Simulation summary

With r²SCAN, we obtain for orthorhombic RbSc<sub>2</sub>F<sub>7</sub> (Cmmm) (remark: doubtful) a harmonic mean of the directional hole effective masses of 4.632 m_e.

Calculations on Al<sub>Nb</sub> in cubic NbO (Pm-3m) (1 out of 12) with PBEsol+DMFT yield a largest paramagnetic-state d-shell local moment at long times of 0.122 Bohr magnetons and a largest instantaneous d-electron local moment of 1.580 Bohr magnetons.

With HSE06, we obtain for MgScCrS4 (Imma) a calculated largest spacing between adjacent energy levels near the Fermi level of 2.289 eV, a calculated E<sub>LUMO</sub> − E<sub>HOMO</sub> of 2.289 eV and a largest local magnetic moment (spin contribution) of 2.986 Bohr magnetons.

With TASK, we obtain for a (110)-oriented surface of monoclinic MgMnBi<sub>2</sub>S<sub>4</sub>Br<sub>2</sub> (C2/m) (11.1 Å thin film) (remark: not the ground state) an ionisation energy of 5.69 eV.

With HSEsol+SOC, we obtain for a (100)-oriented surface of monoclinic Ag<sub>5</sub>F<sub>3</sub>Br<sub>2</sub> (C2/m) (10.3 Å thin film) a calculated minimum direct band gap of 1.406 eV.

Calculations on V<sub>Zn</sub><sup>0</sup> (site 2 of 5) in tetragonal La<sub>2</sub>Zn<sub>7</sub>Ga (P-4m2) (30 atoms per supercell) with LDA yield a density of states within about 0.4 eV of the Fermi energy of 0.569 states/eV per atom.

With HSE12, we obtain for a (110)-oriented surface of tetragonal Co<sub>4</sub>NiIn<sub>5</sub> (P4/mmm) (8.7 Å thin film) a calculated band gap of 0.00 eV.

Calculations on a (100) film of Au2Cu8Si (about 13 Å thick (on the ordered crystal's own axes), with Pt for the outermost Au) with WC (remark: doubtful) yield a density of states within about 0.2 eV of the Fermi energy of 0.276 states/eV per atom.

Calculations on a (100)-oriented surface of tetragonal TaCo<sub>2</sub>Ni (I-4m2) (5.4 Å thin film) with r²SCAN yield a total magnetic moment per atom of 0.70 μB per atom.

With r²SCAN+D3(BJ)-ATM, we obtain for Hg<sub>Ga</sub> in orthorhombic Mg<sub>3</sub>Ga (Pmmn) (1 out of 8) an energy of substitution of -0.35 eV.

With vdW-DF-cx, we obtain for orthorhombic Mn<sub>2</sub>IrO<sub>4</sub> (Cmmm) a total magnetic moment per atom of 1.26 μB per atom.

With r²SCAN+rVV10, we obtain for Te<sub>S</sub> (site 4 of 7) in trigonal ordered Mg<sub>0.25</sub>Zn<sub>0.75</sub>S<sub>0.875</sub>Se<sub>0.125</sub> (P3m1) (1 out of 21) an energy of substitution of 1.27 eV.

With PBEsol, we obtain for Ni3Cu2Al3 (P-1) a density of states within about 0.4 eV of the Fermi energy of 0.441 states/eV per atom, a modulus of rigidity (Hill average) of 64.54 GPa, a Hill Young's modulus E<sub>H</sub> of 171.3 GPa, a VRH Poisson's ratio of 0.327, a longitudinal acoustic velocity (polycrystalline average) of 6.094 km s⁻¹ and a transverse elastic wave velocity in the polycrystal of 3.087 km s⁻¹.

Calculations on Ti4In3 (P63/m) with LDA (remark: doubtful: it includes the strain energy of another functional's geometry) yield a heat of formation of -0.14 eV atom⁻¹.

Calculations on a (110)-oriented surface of tetragonal ordered Ba<sub>0.5</sub>Sr<sub>1.5</sub>Zn (P4mm) (5.5 Å thin film) with HSE06 (remark: doubtful) yield a density of states within about 0.2 eV of the Fermi energy of 0.822 states/eV per atom.

Calculations on P substituting for N (next to 3 Hf and 3 V) in HfV3Ga2N2 (P3m1) (1 in 8) with r²SCAN yield a density of states within about 0.4 eV of the Fermi energy of 0.621 states/eV per atom.

Calculations on a (100)-oriented surface of tetragonal Y<sub>2</sub>Pd<sub>2</sub>In (P4/mbm) (7.7 Å thin film) with HSE06 yield a density of states within about 0.2 eV of the Fermi energy of 0.505 states/eV per atom.

Calculations on V<sub>Ge</sub><sup>0</sup> (site 5 of 6) in rhombohedral SnGe<sub>6</sub> (R-3m) (42 atoms per supercell) with AM05 yield a density of states within about 0.4 eV of the Fermi energy of 0.185 states/eV per atom.

With PBEsol, we obtain for Zn<sub>Ge</sub> in hexagonal Nb<sub>2</sub>BGe (P6<sub>3</sub>/mmc) (1 out of 8) (remark: doubtful) an energy of substitution of 1.06 eV.

Calculations on rhombohedral Ta<sub>5</sub>W<sub>3</sub> (R32) with PBEsol yield a V/N of 17.2 Å3/atom.

Calculations on Co<sub>Al</sub><sup>0</sup> (next to 6 Al, 6 Co and 2 Ir) in orthorhombic IrCo<sub>4</sub>Al<sub>5</sub> (Cmmm) (40 atoms per supercell) with r²SCAN (remark: doubtful) yield a density of states within about 0.4 eV of the Fermi energy of 0.331 states/eV per atom, a spin polarisation in the vicinity of the Fermi level of 15.26 %, a total magnetic moment per cell of 5.951 Bohr magnetons and a largest local magnetic moment (spin contribution) of 2.160 Bohr magnetons.

With r²SCAN, we obtain for monoclinic Hf<sub>2</sub>Zr<sub>4</sub>TiN<sub>7</sub> (Cm) an a of 5.546 Å, a b of 3.202 Å and a lattice parameter c of 18.35 Å.

With optPBE-vdW, we obtain for Zn<sub>Ni</sub> in tetragonal Nb<sub>2</sub>PtNi (P4/mmm) (1 out of 8) a density of states within about 0.4 eV of the Fermi energy of 0.732 states/eV per atom.

Calculations on trigonal SrSiVBiO<sub>8</sub> (P3) with r²SCAN (remark: doubtful: the cell is unstable against strain in DFT) yield a bulk modulus B of 52 GPa.

Calculations on a sheet of AcFBrI (R3m) (1 layer) with rVV10 yield an electron band mass of 0.53 m_e.

With PBEsol, we obtain for V<sub>Si</sub><sup>0</sup> (site 4 of 6) in monoclinic SnSi<sub>6</sub> (C2/m) (42 atoms per supercell) an average nearest-neighbor outward relaxation at the defect site of -0.451 Å and a maximum host-atom displacement of 1.140 Å.

Calculations on a (10-10)-oriented surface of hexagonal MgNi<sub>3</sub> (P6<sub>3</sub>/mmc) (8.9 Å thin film) with v2-sregTM yield a WF of 3.98 eV.

Calculations on a (110)-oriented surface of orthorhombic CsRbTe<sub>3</sub> (Cmc2<sub>1</sub>) (20.5 Å thin film) with HSE12 yield a calculated band gap of 1.70 eV.

Calculations on Zn<sub>Al</sub> in trigonal Ta<sub>5</sub>Al<sub>3</sub>C (P-31m) (1 out of 18) with PBEsol yield an energy of substitution of 0.57 eV.

With HSE06, we obtain for Zr<sub>Hf</sub> (site 2 of 2) in hexagonal SrHf<sub>3</sub>As<sub>4</sub> (P6<sub>3</sub>/mmc) (1 out of 18) (remark: doubtful: it includes the strain energy of another functional's geometry) an energy of substitution of -0.32 eV.

Calculations on a (11-20)-oriented surface of rhombohedral Ti<sub>2</sub>GeN (R-3m) (7.5 Å thin film) with r²SCAN+SOC yield a surface energy σ of 1.83 J/m^2.

With PBEsol, we obtain for tetragonal ordered Hg<sub>0.5</sub>Mg<sub>0.5</sub>S<sub>0.75</sub>Te<sub>0.25</sub> (P4mm) a V/N of 22.0 Å3/atom.